Computed values

LAK on r2SCAN geometries predicts that a Ga atom (neighbours O at 1.82, 1.85, 1.94 and 1.94 Å; nearest metal Zn at 2.94 Å; 7.2 Å from the defect) at an O vacancy (charge +1; the missing O was bonded to 2 Ga and 1 Zn; nearest metals Zn at 2.0 Å, Ga at 2.3 Å, Ga at 2.4 Å, Ga at 3.0 Å and In at 3.4 Å) in amorphous 1:3:2 indium-gallium-zinc oxide (remark: not checked against measurements; a learned potential made the glass; the isotropic part lacks core polarization; this form is never the stable one in HSE06) has an isotropic ⁶⁹Ga hyperfine coupling of 41.7 MHz, a principal ⁶⁹Ga hyperfine value (smallest in size) of 39.9 MHz, a principal ⁶⁹Ga hyperfine value (middle in size) of 40.0 MHz and a principal ⁶⁹Ga hyperfine value (largest in size) of 45.2 MHz.